First-principles data

Compound & Symmetry & Functional & E$_{form}$ [eV/atom] \\
\hline
TiMoSi & P4/nmm & GGA-PBEsol & -0.55 \\